Task: estimate the HSE06 on r2SCAN geometries result for an O atom (neighbours Zn at 1.95 Å (which has 4 O), Zn at 1.96 Å (4 O), In at 2.07 Å (4 O); 2.32 Å from the defect) at an O vacancy (charge +1; the missing O was bonded to 1 In, 1 Ga and 2 Zn; nearest metals Ga at 1.8 Å, Zn at 1.9 Å, In at 2.5 Å, Zn at 2.8 Å and Ga at 3.6 Å) in amorphous InGaZnO4 generated with a cooling rate of 3 K/ps (remark: not checked against measurements; a learned potential made the glass; it may ionize in a larger cell; this form is never the stable one in HSE06).
Answer: one-third of the trace of the ¹⁷O hyperfine tensor -80.0 MHz, principal value of A(¹⁷O) with the smallest magnitude -66.0 MHz, intermediate-magnitude principal component of the oxygen-17 hyperfine interaction -67.0 MHz and principal ¹⁷O HFCC (largest in magnitude) -107 MHz